{"compound": "m-HfO2", "system": "Cu(i)–Y(Hf) pair, charge -1, spin 1/2, about C1 symmetry, nucleus: Hf with 7 O at 2.02 to 2.32 Å and 1 Cu at 2.57 Å, 2.57 Å from the atom with the most spin", "method": "PBEsol on HSE06 geometries", "remark": "hardly checked against measurements for such a metal; this charge is never the stable one; the orbital term is left out, and may be large; the isotropic part lacks core polarization", "isotropic component of the ¹⁷⁷Hf hyperfine tensor [MHz]": 24.9, "¹⁷⁷Hf dipolar HFC A_dip (A∥ = A_iso + 2A_dip) [MHz]": 7.03}